DFT results

| formula | symmetry | method | result |
|---|---|---|---|
| CrO(SeO4) | P-1 | DFT-r2SCAN | one-dimensional r.m.s. amplitude of vibration of chromium atoms at 0 K 0.038 Å; one-dimensional r.m.s. amplitude of vibration of selenium atoms at 0 K 0.034 Å; one-dimensional r.m.s. amplitude of vibration of oxygen atoms at 0 K 0.060 Å |
| AgGaGeO₄ | I4̄, #82 | DFT-r2SCAN | one-dimensional r.m.s. amplitude of vibration of silver atoms at 0 K 0.050 Å; one-dimensional r.m.s. amplitude of vibration of gallium atoms at 0 K 0.040 Å; one-dimensional r.m.s. amplitude of vibration of germanium atoms at 0 K 0.039 Å; one-dimensional r.m.s. amplitude of vibration of oxygen atoms at 0 K 0.061 Å |
| Ga2TeS2 | Cc | r2SCAN+rVV10 | one-dimensional r.m.s. amplitude of vibration of gallium atoms at 0 K 0.045 Å; one-dimensional r.m.s. amplitude of vibration of tellurium atoms at 0 K 0.039 Å; one-dimensional r.m.s. amplitude of vibration of sulfur atoms at 0 K 0.057 Å |
| TmAgSe₂ | P2₁2₁2₁, #19 | DFT-r2SCAN | one-dimensional r.m.s. amplitude of vibration of silver atoms at 0 K 0.054 Å; one-dimensional r.m.s. amplitude of vibration of thulium atoms at 0 K 0.036 Å; one-dimensional r.m.s. amplitude of vibration of selenium atoms at 0 K 0.043 Å |
| RbVP2S7 | C2 | r2SCAN+rVV10 | one-dimensional r.m.s. amplitude of vibration of rubidium atoms at 0 K 0.064 Å; one-dimensional r.m.s. amplitude of vibration of vanadium atoms at 0 K 0.049 Å; one-dimensional r.m.s. amplitude of vibration of phosphorus atoms at 0 K 0.049 Å; one-dimensional r.m.s. amplitude of vibration of sulfur atoms at 0 K 0.059 Å |
| SrAg₂SiS₄ | I222, #23 | DFT-r2SCAN | one-dimensional r.m.s. amplitude of vibration of silver atoms at 0 K 0.054 Å; one-dimensional r.m.s. amplitude of vibration of strontium atoms at 0 K 0.050 Å; one-dimensional r.m.s. amplitude of vibration of silicon atoms at 0 K 0.049 Å; one-dimensional r.m.s. amplitude of vibration of sulfur atoms at 0 K 0.055 Å |
| ZnInON | Pmc2₁, #26 | DFT-r2SCAN | one-dimensional r.m.s. amplitude of vibration of zinc atoms at 0 K 0.043 Å; one-dimensional r.m.s. amplitude of vibration of oxygen atoms at 0 K 0.056 Å; one-dimensional r.m.s. amplitude of vibration of nitrogen atoms at 0 K 0.053 Å |
| BaVS3 | Cc | DFT-r2SCAN | one-dimensional r.m.s. amplitude of vibration of barium atoms at 0 K 0.045 Å; one-dimensional r.m.s. amplitude of vibration of vanadium atoms at 0 K 0.043 Å; one-dimensional r.m.s. amplitude of vibration of sulfur atoms at 0 K 0.057 Å |
| Ca2BiSbO6 | R3 | DFT-r2SCAN | one-dimensional r.m.s. amplitude of vibration of calcium atoms at 0 K 0.047 Å; one-dimensional r.m.s. amplitude of vibration of bismuth atoms at 0 K 0.031 Å; one-dimensional r.m.s. amplitude of vibration of antimony atoms at 0 K 0.030 Å; one-dimensional r.m.s. amplitude of vibration of oxygen atoms at 0 K 0.059 Å |
| TeS | P1, #1 | r2SCAN+rVV10 | one-dimensional r.m.s. amplitude of vibration of tellurium atoms at 0 K 0.045 Å; one-dimensional r.m.s. amplitude of vibration of sulfur atoms at 0 K 0.061 Å |
| BaNiAtO6 | C2 | r2SCAN+U | one-dimensional r.m.s. amplitude of vibration of barium atoms at 0 K 0.039 Å; one-dimensional r.m.s. amplitude of vibration of nickel atoms at 0 K 0.038 Å; one-dimensional r.m.s. amplitude of vibration of astatine atoms at 0 K 0.028 Å; one-dimensional r.m.s. amplitude of vibration of oxygen atoms at 0 K 0.060 Å |
| BaInIO₆ | P312, #149 | DFT-r2SCAN | one-dimensional r.m.s. amplitude of vibration of barium atoms at 0 K 0.039 Å; one-dimensional r.m.s. amplitude of vibration of indium atoms at 0 K 0.035 Å; one-dimensional r.m.s. amplitude of vibration of iodine atoms at 0 K 0.031 Å; one-dimensional r.m.s. amplitude of vibration of oxygen atoms at 0 K 0.059 Å |
| Tl₃AsSe₃ | R3m, #160 | r2SCAN+rVV10 | one-dimensional r.m.s. amplitude of vibration of thallium atoms at 0 K 0.049 Å; one-dimensional r.m.s. amplitude of vibration of arsenic atoms at 0 K 0.047 Å; one-dimensional r.m.s. amplitude of vibration of selenium atoms at 0 K 0.054 Å |
| Cu₂ZnGeSe₂S₂ | Fmm2, #42 | DFT-r2SCAN | one-dimensional r.m.s. amplitude of vibration of copper atoms at 0 K 0.052 Å; one-dimensional r.m.s. amplitude of vibration of zinc atoms at 0 K 0.049 Å; one-dimensional r.m.s. amplitude of vibration of germanium atoms at 0 K 0.041 Å; one-dimensional r.m.s. amplitude of vibration of selenium atoms at 0 K 0.042 Å; one-dimensional r.m.s. amplitude of vibration of sulfur atoms at 0 K 0.050 Å |
| GaAl₂As₃ | Cc, #9 | DFT-r2SCAN | one-dimensional r.m.s. amplitude of vibration of gallium atoms at 0 K 0.043 Å; one-dimensional r.m.s. amplitude of vibration of aluminum atoms at 0 K 0.051 Å; one-dimensional r.m.s. amplitude of vibration of arsenic atoms at 0 K 0.040 Å |
| KNiIO₆ | P312, #149 | DFT-r2SCAN | one-dimensional r.m.s. amplitude of vibration of potassium atoms at 0 K 0.061 Å; one-dimensional r.m.s. amplitude of vibration of nickel atoms at 0 K 0.035 Å; one-dimensional r.m.s. amplitude of vibration of iodine atoms at 0 K 0.030 Å; one-dimensional r.m.s. amplitude of vibration of oxygen atoms at 0 K 0.055 Å |
| Cs4USe5 | I4 | r2SCAN+rVV10 | one-dimensional r.m.s. amplitude of vibration of cesium atoms at 0 K 0.051 Å; one-dimensional r.m.s. amplitude of vibration of uranium atoms at 0 K 0.036 Å; one-dimensional r.m.s. amplitude of vibration of selenium atoms at 0 K 0.052 Å |
| TlSbO₂ | C2/c, #15 | r2SCAN+rVV10 | one-dimensional r.m.s. amplitude of vibration of thallium atoms at 0 K 0.041 Å; one-dimensional r.m.s. amplitude of vibration of antimony atoms at 0 K 0.039 Å; one-dimensional r.m.s. amplitude of vibration of oxygen atoms at 0 K 0.063 Å |
| SiTe₂ | I4̄2d, #122 | r2SCAN+rVV10 | one-dimensional r.m.s. amplitude of vibration of silicon atoms at 0 K 0.052 Å; one-dimensional r.m.s. amplitude of vibration of tellurium atoms at 0 K 0.044 Å |
| LaGaSe₂ | Pm, #6 | r2SCAN+rVV10 | one-dimensional r.m.s. amplitude of vibration of lanthanum atoms at 0 K 0.035 Å; one-dimensional r.m.s. amplitude of vibration of gallium atoms at 0 K 0.048 Å; one-dimensional r.m.s. amplitude of vibration of selenium atoms at 0 K 0.042 Å |
| ZnGa₄As₄S | R3m, #160 | DFT-r2SCAN | one-dimensional r.m.s. amplitude of vibration of zinc atoms at 0 K 0.049 Å; one-dimensional r.m.s. amplitude of vibration of gallium atoms at 0 K 0.043 Å; one-dimensional r.m.s. amplitude of vibration of arsenic atoms at 0 K 0.040 Å; one-dimensional r.m.s. amplitude of vibration of sulfur atoms at 0 K 0.051 Å |
| NiGa₂Te₄ | P1, #1 | r2SCAN+rVV10 | one-dimensional r.m.s. amplitude of vibration of nickel atoms at 0 K 0.049 Å; one-dimensional r.m.s. amplitude of vibration of gallium atoms at 0 K 0.047 Å; one-dimensional r.m.s. amplitude of vibration of tellurium atoms at 0 K 0.041 Å |
| BaGa2O4 | Cc | DFT-r2SCAN | one-dimensional r.m.s. amplitude of vibration of barium atoms at 0 K 0.040 Å; one-dimensional r.m.s. amplitude of vibration of gallium atoms at 0 K 0.039 Å; one-dimensional r.m.s. amplitude of vibration of oxygen atoms at 0 K 0.059 Å |
| Cu₂CrSe₄ | I4̄2m, #121 | r2SCAN+rVV10 | one-dimensional r.m.s. amplitude of vibration of copper atoms at 0 K 0.049 Å; one-dimensional r.m.s. amplitude of vibration of chromium atoms at 0 K 0.040 Å; one-dimensional r.m.s. amplitude of vibration of selenium atoms at 0 K 0.045 Å |
| CuZnW2O8 | P1 | DFT-r2SCAN | one-dimensional r.m.s. amplitude of vibration of copper atoms at 0 K 0.041 Å; one-dimensional r.m.s. amplitude of vibration of zinc atoms at 0 K 0.043 Å; one-dimensional r.m.s. amplitude of vibration of tungsten atoms at 0 K 0.027 Å; one-dimensional r.m.s. amplitude of vibration of oxygen atoms at 0 K 0.054 Å |
| KSn(SO₄)F | P1̄, #2 | DFT-r2SCAN | one-dimensional r.m.s. amplitude of vibration of potassium atoms at 0 K 0.063 Å; one-dimensional r.m.s. amplitude of vibration of tin atoms at 0 K 0.045 Å; one-dimensional r.m.s. amplitude of vibration of sulfur atoms at 0 K 0.049 Å; one-dimensional r.m.s. amplitude of vibration of oxygen atoms at 0 K 0.072 Å; one-dimensional r.m.s. amplitude of vibration of fluorine atoms at 0 K 0.070 Å |
| Cd₂Sn₂Sb₃P | C2, #5 | r2SCAN+rVV10 | one-dimensional r.m.s. amplitude of vibration of cadmium atoms at 0 K 0.048 Å; one-dimensional r.m.s. amplitude of vibration of tin atoms at 0 K 0.041 Å; one-dimensional r.m.s. amplitude of vibration of antimony atoms at 0 K 0.041 Å; one-dimensional r.m.s. amplitude of vibration of phosphorus atoms at 0 K 0.052 Å |
| NaBiCu2F8 | I422 | DFT-r2SCAN | one-dimensional r.m.s. amplitude of vibration of sodium atoms at 0 K 0.067 Å; one-dimensional r.m.s. amplitude of vibration of bismuth atoms at 0 K 0.032 Å; one-dimensional r.m.s. amplitude of vibration of copper atoms at 0 K 0.045 Å; one-dimensional r.m.s. amplitude of vibration of fluorine atoms at 0 K 0.067 Å |
| BaGa₂SiS₆ | P1, #1 | DFT-r2SCAN | one-dimensional r.m.s. amplitude of vibration of barium atoms at 0 K 0.049 Å; one-dimensional r.m.s. amplitude of vibration of gallium atoms at 0 K 0.044 Å; one-dimensional r.m.s. amplitude of vibration of silicon atoms at 0 K 0.048 Å; one-dimensional r.m.s. amplitude of vibration of sulfur atoms at 0 K 0.054 Å |
| AgCuPSe₄ | I4̄, #82 | r2SCAN+rVV10 | one-dimensional r.m.s. amplitude of vibration of silver atoms at 0 K 0.055 Å; one-dimensional r.m.s. amplitude of vibration of copper atoms at 0 K 0.053 Å; one-dimensional r.m.s. amplitude of vibration of phosphorus atoms at 0 K 0.050 Å; one-dimensional r.m.s. amplitude of vibration of selenium atoms at 0 K 0.050 Å |
| ZnMn2GeO6 | R3 | r2SCAN+U | one-dimensional r.m.s. amplitude of vibration of zinc atoms at 0 K 0.043 Å; one-dimensional r.m.s. amplitude of vibration of manganese atoms at 0 K 0.038 Å; one-dimensional r.m.s. amplitude of vibration of germanium atoms at 0 K 0.034 Å; one-dimensional r.m.s. amplitude of vibration of oxygen atoms at 0 K 0.053 Å |
| SnP₂O₇ | P2₁/c, #14 | DFT-r2SCAN | one-dimensional r.m.s. amplitude of vibration of tin atoms at 0 K 0.032 Å; one-dimensional r.m.s. amplitude of vibration of phosphorus atoms at 0 K 0.039 Å; one-dimensional r.m.s. amplitude of vibration of oxygen atoms at 0 K 0.059 Å |